With DFT (r2SCAN), we obtain for Al$_{10}$V [Fd-3m] (at T = 300 K) a wavenumber below which vibrational modes carry 50% of the heat current of 64 cm⁻¹ and a wavenumber below which vibrational modes carry 90% of the heat current of 231 cm⁻¹.
With DFT (r2SCAN), we obtain for CuBSe$_{2}$ [Pna2$_{1}$] (at T = 300 K) a wavenumber below which vibrational modes carry 50% of the heat current of 41 cm⁻¹ and a wavenumber below which vibrational modes carry 90% of the heat current of 81 cm⁻¹.